Mg5SSe4 (I-4) | PBEsol | density ρ: 3.072 g/cc | nearest-neighbor distance averaged over all atoms: 2.512 Å | length of lattice vector a: 9.292 Å | unit-cell edge length c: 5.878 Å | average bond length from Mg to its 4 closest atoms: 2.546 Å
Fe-Bi compound FeBi2 (I4/mcm) | PBEsol | net magnetic moment μ: 0.77 μB/atom
Ir2CoPt (P4mm), Rh substituting for Co, 1 in 8 | PBEsol | energy of substitution: 0.10 eV
UMo2O6 (uranium molybdenum oxide) (C2/m) | PBEsol | ΔEf: -2.36 eV atom⁻¹
Ti-Ru-Al compound TiRu5Al4 (P4/mmm), neutral Ru-on-Al antisite defect (Ru_Al) (site 1 of 2), 40-atom cell, from the pure elements | PBEsol (remark: doubtful) | formation energy: 2.14 eV
CsTlF2 (cesium thallium fluoride) (C2/m), (001) slab, 10.8 Å film | PBEsol | conduction band minimum below the vacuum level: 1.91 eV
La5InSe4 (lanthanum indium selenide) (I4/m), (110) slab, 13.7 Å film | BEEF-vdW | density of states within about 0.2 eV of the Fermi energy: 0.554 states/eV per atom
Rh-Co-Sn compound Rh2CoSn (I4/mmm), (100) slab, 8.0 Å film | WC (remark: doubtful: it includes the strain energy of another functional's geometry) | surface energy γ: 2.02 J/m2